{"formula": "monoclinic Yb2OS2", "sg": "P21/c", "xc": "DFT-HSE06", "theoretical min. direct gap [eV]": 1.99}